| Compound | Theory | Result |
|---|---|---|
| AlGaN:O (Al content 75%, O concentration 10^19 cm⁻³, T$_{growth}$ = 750 °C, Δμ(N) = −1 eV) | VASP (PBEsol, Makov-Payne) | log10 of the free electrons per cm³ 17.11; log10 of the fixed negative charges per cm³ 16.84; supersaturation of the donor 0.333 eV |
| 10^19.5 cm⁻³ Si in AlGaN with 80% Al, grown at 900 °C and Δμ(N) = −0.75 eV | VASP (PBEsol, Makov-Payne) | log10 of the free electrons per cm³ 18.43; supersaturation of the donor 0.371 eV |
| AlGaN:Si (Al content 38%, Si concentration 10^17.9 cm⁻³, T$_{growth}$ = 1300 °C, Δμ(N) = −1 eV) | HSE (32% exact exchange) defect energies with charge neutrality | log10 of the free electrons per cm³ 17.73; log10 of the cation vacancies per cm³, bound ones included 10.37; supersaturation of the donor -0.548 eV |
| AlGaN:Si (Al content 86%, Si concentration 10^17.6 cm⁻³, T$_{growth}$ = 1300 °C, Δμ(N) = −1.1 eV) | VASP (PBEsol, Makov-Payne) | log10 of the free electrons per cm³ 17.39; log10 of the fixed negative charges per cm³ 16.7; supersaturation of the donor -0.957 eV |